Q: What does r2SCAN+rVV10 give for monoclinic ordered Mg0.2Hg0.8Se0.1S0.9 (C2)?
A: The ΔH_f is -0.49 eV per atom.

Task: estimate the G₀W₀@r2SCAN, before the exciton result for ilmenite-type ZnSiO3 (R-3).
Answer: calculated G0W0 band gap without excitonic effects 6.90 eV

Q: What does DFT-r2SCAN give for monoclinic Zn7HfTaO4N5 (Cc)?
A: The shear modulus μ is 48 GPa and the elastic modulus (E) is 129 GPa.

Task: estimate the DFT-r2SCAN result for Zn6Ga11Al3Ge6N26 (P3).
Answer: bulk modulus 189 GPa

Task: estimate the DFT-r2SCAN result for Cs2SrI4 (Pbam).
Answer: magnetic moment 0.00 μ_B/atom

Task: estimate the DFT-r2SCAN result for the (01-13) facet of trigonal LaZr2CN2 (P-3m1).
Answer: surface formation energy 1.38 J/m2

Q: What does r2SCAN+rVV10 give for the (11-2) facet of triclinic Hg10GeTcSe4S8 (P1)?
A: The surface formation energy is 0.35 J/m2.

Q: What does r2SCAN+rVV10 give for tetragonal NaAl5Ge (P4/nmm)?
A: The atomic volume is 17.9 Å³ per atom.

Q: What does DFT-r2SCAN give for the (112) facet of chalcopyrite zinc tin nitride (remark: may be polar)?
A: The surface formation energy is 1.99 J/m2.

Q: What does DFT-HSE06 give for BaSb2Te4 (P63mc)?
A: The calculated minimum direct energy gap is 0.83 eV and the calculated E_g (with SOC) is 0.56 eV.

Q: What does r2SCAN+rVV10 give for the (110) facet of orthorhombic BaIn2SiSe2S4 (Fdd2) (remark: a learned potential puts a cut that couldn't be used 0.06 J/m² lower)?
A: The E_vac − E_CBM (semilocal DFT) is 3.62 eV and the semilocal ionisation potential IP = E_vac − E_V is 6.56 eV.

Q: What does DFT-PBEsol give for cubic TaRu3 (Pm-3m)?
A: The atomic volume is 14.3 Å³ per atom.

Task: estimate the DFT-HSE06 result for orthorhombic PbBi2O4 (Cmcm).
Answer: calculated minimum direct energy gap 2.48 eV

Q: What does DFT-r2SCAN give for the (10-11) surface of MgO (P63/mmc)?
A: The surface formation energy is 1.88 J/m2.
Experimentally, MgO (Fm-3m) has a mean surface energy of 1.04 J/m² (total surface energy, extrapolated to 0 K, heat of solution).

Q: What does DFT-r2SCAN give for the (111) surface of TaFeGe (F-43m)?
A: The surface formation energy is 2.16 J/m2.

Task: estimate the DFT-r2SCAN result for hexagonal ZnSc4N3 (P6_3/mmc).
Answer: shear modulus μ 75 GPa and elastic modulus (E) 191 GPa

Task: estimate the DFT-r2SCAN result for two-layer pseudowollastonite (calcium metasilicate).
Answer: magnetic moment 0.00 μ_B/atom

Task: estimate the DFT-HSE06 result for hexagonal CaMgPCl (P6_3mc).
Answer: magnetic moment 0.00 μ_B/atom

Q: What does DFT-r2SCAN give for hexagonal ErTa7O19 (P-6c2) (remark: 4f moments left out)?
A: The magnetic moment is 0.00 μ_B/atom.

Task: estimate the r2SCAN+rVV10 result for NiIrSi2 (Pmn21).
Answer: ΔH_f -0.64 eV per atom

Q: What does DFT-HSE06 give for triclinic La4W6O23F (P-1)?
A: The magnetic moment is 0.00 μ_B/atom.

Task: estimate the DFT-HSE06 result for rhombohedral ZrSn(BO3)2 (R-3).
Answer: calculated energy band gap 4.55 eV

Q: What does DFT-r2SCAN give for monoclinic CsPd15B2S2 (C2)?
A: The D_calc is 8.60 g cm⁻³, the E_compound − E_competing phases is 75 meV per atom, the atomisation energy per atom is 4.29 eV per atom and the electronic DOS g(E_F) is 0.76 per eV per atom.

Q: What does r2SCAN+U give for tetragonal MgZnMnO4 (P4_122)?
A: The magnetic moment is 0.00 μ_B/atom.